Simulation summary

Within PBEsol on HSE06 geometries, a pair made of a Be-on-B substitution and a Be-on-B substitution (BeB–BeB) in BN in F4̄3m (charge -1, spin 1/2, about C2v symmetry, nucleus: B with 4 N at 1.53 to 1.57 Å, 2.95 Å from the atom with the most spin, mean of 4 alike) is found to have an a_iso(¹¹B) of -3.73 MHz, a dipolar hyperfine coupling T of ¹¹B (A∥ = a_iso + 2T) of 0.46 MHz, a ¹¹B nuclear quadrupole coupling eQV_zz/h of -0.45 MHz and a spin density integrated over the atom's Voronoi cell of -0.001 electrons.